DFT results

With r2SCAN+rVV10, we obtain for a single Pb ↔ Se site swap in rocksalt lead monoselenide (charge: 0) an energy to exchange two nearby atoms of 3.96 eV. Calculations on the V(Si) defect in gittinsite (ZrCaSi₂O₇) with HSE06 (remark: further charges may be stable) yield a transition level above valence band (+3/+2) of 1.13 eV, a transition level below conduction band (+3/+2) of 5.46 eV, a transition level above valence band (+2/0) of 2.16 eV, a transition level below conduction band (+2/0) of 4.44 eV, a transition level above valence band (0/-2) of 2.71 eV and a transition level below conduction band (0/-2) of 3.89 eV. Calculations on a (110)-oriented surface of U₃Si₂C₂ (space group I4/mmm) (terminated by U₃Si₂C₂ over U₃Si₂C₂) with r²SCAN yield a work function of 3.30 eV. Calculations on N on Se's site in PdSe (space group P42/mbc) (site 8g at 0.4 0.9 0.25) with HSE06 yield a transition level above valence band (+1/0) of 0.23 eV, a transition level below conduction band (+1/0) of 0.68 eV, a transition level above valence band (0/-1) of 0.48 eV and a transition level below conduction band (0/-1) of 0.44 eV. Calculations on WLi₄O₅ (space group P1̄) with r2SCAN with HSE06 band edges (remark: only lower bounds) yield a n type limit below conduction band of -0.08 eV. With HSE06, we obtain for a (100)-oriented surface of CdMgS₂ (space group P4̄m2) (terminated by CdS over MgS, from the bulk band edges) an electron affinity of 3.93 eV. With r2SCAN+U, we obtain for the neutral Vac(Mo) defect in MoVO₂ (space group Pc) (Mo-rich growth conditions) a defect formation energy of 0.94 eV. Calculations on the Ca(Ga)-P(N) complex in wurtzite gallium mononitride (space group P6₃mc) with r²SCAN (remark: Ca_Ga–P_N can rearrange into a lower defect) yield a binding energy (positive if they attract) (Ca_Ga(0) + P_N(+1) → Ca_Ga–P_N(+1)) of 0.38 eV, a binding energy (positive if they attract) (Ca_Ga(0) + P_N(0) → Ca_Ga–P_N(0)) of 0.00 eV and a binding energy (positive if they attract) (Ca_Ga(-1) + P_N(0) → Ca_Ga–P_N(-1)) of -0.50 eV. Calculations on Bi₂GaIn (space group C2/m) with r2SCAN+rVV10 yield a nearest neighbours (In–Ga) of 2.80 Å and a nearest neighbours (Ga–Bi) of 2.85 Å. With r2SCAN+rVV10 with HSE06 band edges, we obtain for O on S's site in SiS2 (space group P21/c) (site 4e at 0.25 0.14 0.49) a unpaired electrons (charge +1) of 1 and a unpaired electrons (charge 0) of 0.00. Calculations on a (110)-oriented surface of GaAg₂Ca₅ (space group I4/mcm) (terminated by Ag over Ca₄Ag₂) with r²SCAN yield a work function of 3.30 eV. With r2SCAN+rVV10 with HSE06 band edges, we obtain for the F(S) defect in berndtite (stannic sulfide) (space group P3̄m1) (under the most favorable growth conditions for the defect) (remark: further charges may be stable) a formation energy with Fermi level at valence band top (charge +1) of -0.99 eV and a formation energy with Fermi level at valence band top (charge -1) of 3.22 eV. With r2SCAN+rVV10, we obtain for a small hole polaron in Al₂BiSe₄ (space group P4/nnc) a trapping energy of 0.26 eV, a level above valence band of 0.73 eV and a distortion energy of 0.47 eV. With r2SCAN with HSE06 band edges, we obtain for the N(O) defect in Mo₂InBi₃O₁₂ (space group C2/c) (8f site at (0.09, 0.48, 0.09), most favorable growth conditions for the defect) a formation energy with Fermi level in mid gap of 2.70 eV. Calculations on the (110) surface of Pu(IO3)4 (space group P42/n) (ending in O over I2O2, from the bulk band edges) with r2SCAN+rVV10 yield an electron affinity of 6.25 eV. With r²SCAN, we obtain for the (001) surface of NaNd2OsO6 (space group P21/c) (ending in half a plane of Nd over O, O, O, NaOs, O, O, O, 2 Nd and O, from the bulk band edges) (remark: 4f levels left out) an electron affinity of 1.40 eV. With r2SCAN with HSE06 band edges, we obtain for the Cd(Cu) defect in Cd₂Cu₂Ba₂S₅ (space group C2/m) a unpaired electrons (charge +1) of 0.00, a unpaired electrons (charge 0) of 1, a unpaired electrons (charge -1) of 0.00 and a unpaired electrons (charge -3) of 0.00. Calculations on a (102̄)-oriented surface of Zn₂BO₄H (space group P2₁) (terminated by ZnO over Zn, from the bulk band edges) with r²SCAN yield an electron affinity of 3.14 eV. Calculations on MoV₂Te₆ (space group C2/m) with r2SCAN+rVV10 yield a layer electron affinity of 4.75 eV, a layer thickness between outermost nuclei of 3.73 Å, a layer spacing in the crystal of 7.02 Å and a shortest contact between layers of 3.94 Å. Calculations on C on Si's site next to C on Si's site in alpha-quartz SiO2 (space group P3221) with HSE06 (remark: C_Si–C_Si(0) may not be converged) yield a transition level above valence band (+1/0) of 2.50 eV and a transition level below conduction band (+1/0) of 5.28 eV. With r²SCAN, we obtain for a (110)-oriented surface of IrCoP (space group F4̄3m) (terminated by IrCoP over IrCoP) a tensile surface stress averaged over directions of 3.1 N/m. In experiments on MoO2 (P42/mnm), the formation enthalpy is -130 kcal/mol (tetragonal, TiO2 type, 298 K). With r2SCAN+U, we obtain for rutile MoO2 (space group P42/mnm) an energy of formation of -2.05 eV per atom. Calculations on a random solid solution of BaAgP₁₋ₓSbₓ (x = 0.267) (space group P6₃/mmc) with r2SCAN+rVV10 yield a mixing energy of 16.5 meV/atom, an interaction parameter of 0.253 eV per shared site, a density of 6.12 g/cm³ and a volume above Vegard's law of 0.3 %. With r2SCAN with HSE06 band edges, we obtain for the In(Cd) defect in ZnCdMg₂O₄ (space group I4̄2m) (remark: further charges may be stable) a transition level above valence band (+1/0) of 2.92 eV and a transition level below conduction band (+1/0) of 0.07 eV.